Simulation summary

r2SCAN+rVV10 predicts that polar orthorhombic (Pca21) Hf0.5Zr0.5O2 with Ga on 12.5% of the cation sites and compensating vacancies on 3.12% of the O sites (clamped to the polar phase's (001) plane at 0% biaxial strain, in its own lowest orientation, one quasi-random Hf14Zr14Ga4O62 cell) (remark: not checked against measurements) has a shortest edge of the pseudocubic cell of 5.015 Å, a middle edge of the pseudocubic cell of 5.061 Å and a longest edge of the pseudocubic cell of 5.251 Å.
r2SCAN predicts that diffusion of the pair of substitutional B and a vacancy on Si sites along the Σ11 (113)[1-10] symmetric tilt grain boundary in fluorite NiSi2 (remark: not checked against measurements) has a migration barrier (along [1-10]) of 1.27 eV and a migration barrier (along [33-2]) of 2.78 eV.
r2SCAN gives an O atom (bonded to 2 In, 1 Ga and 1 Zn; 2.62 Å from the defect) at an O vacancy with one H 2.2 Å away (charge -1; as H on metal; the missing O was bonded to 1 In and 2 Ga; the metals nearest to the vacant site are Ga at 1.0 Å, Ga at 1.8 Å, In at 2.7 Å, In at 3.0 Å and Zn at 3.4 Å) in In-Ga-Zn oxide (amorphous, 2:1:1 metal atomic ratio) (remark: not checked against measurements; a learned potential made the glass; metals trap two of the electrons, and in HSE06 such forms are almost never as stable as charge +1; without the cell's charged background, about 0.2 eV higher per unit of positive charge; with the core hole its sign may differ) an initial-state O 1s binding-energy shift (relative to its element's mean in the defect-free film) of 0.11 eV and an initial-state O 1s binding-energy shift (relative to the same atom without the defect) of -0.28 eV.
HSE06 gives S at the O position in HZO (space group Pc) (polar orthorhombic phase, Hf and Zr in alternate (001) planes, charge +3, spin 1/2, on the O site with 2 Hf and 1 Zr at a mean 2.11 Å, about C1 symmetry, nucleus: Zr with 7 O at 1.97 to 2.37 Å, 4.38 Å from the atom with the most spin) (remark: this charge is never the stable one; the isotropic part is numerically unsure by about 3 MHz; the isotropic part lacks core polarization) an isotropic ⁹¹Zr hyperfine coupling a of -4.52 MHz.